| Crystal | Space group | Case | Method | Remark | Result |
|---|---|---|---|---|---|
| thortveitite-type Mn2As2O7 | - | - | r2SCAN+U | - | rigidity modulus 43 GPa; elastic modulus 114 GPa |
| VNi | P4/mmm | (1 0 0) face, spin polarisation off | r2SCAN | - | surface energy σ 3.13 J m-2 |
| Ca3Au3In | Pnma | (1 0 1) face | PBEsol | - | surface energy σ 0.82 J m-2 |
| Sr2Sn | Pnma | (0 0 1) face | r2SCAN | - | surface energy σ 0.57 J m-2 |
| LuTa3O9 | P21/m | - | r2SCAN | - | formation energy per atom -3.29 eV/atom |
| α-GeS | - | substitutional Cu impurity at the Ge site | r2SCAN+rVV10, against HSE06's band edges | - | min(ET − EV, EC − ET) for the deepest defect level 0.05 eV |
| Na6ZnS4 | P63mc | - | r2SCAN+rVV10 | - | net magnetic moment μ 0.00 μB per atom |
| Fe3Ir8 | C2/m | - | r2SCAN | - | average volume per atom 13.7 A^3/atom |
| TaIr8As23 | Pm | (010) surface | r2SCAN | - | surface energy σ 1.10 J m-2 |
| η-Hf3N2 | R-3m | (01-18) face | r2SCAN | - | surface energy σ 2.22 J m-2 |
| SrS2 | I4/mcm | - | HSE06 with spin-orbit coupling where it matters, at 300 K | - | hole density-of-states effective mass (HSE06) 0.67 m_0 |
| NbPdB | Pnma | (0 0 1) face | r2SCAN | - | E_vac − EF 4.18 eV |
| SrLa3Pt8 | R3m | - | r2SCAN | with most of the surface rearranged | elongation of the Wulff polyhedron 1; particle flatness (Wulff model) 1; fraction of the Wulff shape covered by the predominant {hkl} family 24 %; surface energy weighted by Wulff facet area fractions 1.288 J m-2; 5 nm particle formation energy -0.914 eV/atom; particle sphericity from the Wulff construction 0.98 |
| Sc16Cu32Ga15As | Im-3m | - | r2SCAN | - | formation energy per atom -0.40 eV/atom |
| Ho3Co4Ga4 | Immm | - | revTPSS | - | average volume per atom 16.2 A^3/atom |
| ErZnAsO | P4/nmm | - | r2SCAN+rVV10 | - | volumetric mass density 8.13 g cm⁻³; decomposition energy ΔEd (compound minus competing phases) -31 meV atom⁻¹ |
| ferberite (FeWO4) | P2/c | - | HSE06 | - | net magnetic moment μ 0.00 μB per atom |
| Ce5Sn3 | I4/mcm | (101) surface | r2SCAN+rVV10 | - | surface energy σ 1.22 J m-2 |
| Zr3TaN2 | Cmcm | (021) surface | r2SCAN | - | surface energy σ 2.42 J m-2 |
| ordered GeSe0.5S0.5 | P21/m | - | r2SCAN+D4 | - | rigidity modulus 21 GPa; elastic modulus 49 GPa |
| SrPdGa3 | Cmcm | (1 1 1) face | r2SCAN | - | surface energy σ 1.03 J m-2 |
| UMoC2 | Pnma | (1 1 1) face | r2SCAN | - | surface energy σ 2.33 J m-2 |
| Sr2GeO4 | P21/c | (0 0 1) face | G0W0@r2SCAN, with the vacuum from r2SCAN | about 1.2 eV more on a face of like energy | E_vac − E_CBM (G0W0, most stable face) -0.27 eV; E_vac − E_VBM (G0W0, lowest-energy surface) 6.23 eV |
| PaZrCo | P4/mbm | (1 1 1) face, spin polarisation off | r2SCAN | - | E_vac − EF 3.53 eV |